DFT results

Within r2SCAN+rVV10 with HSE06 band edges, a tetragonal tantalum arsenide (103) contact to fluorite-type mercuric fluoride (111) (remark: this method failed a lab check: a barrier's change between two metals on one substrate) is found to have an electron barrier of -0.280 eV and a hole barrier of 2.76 eV.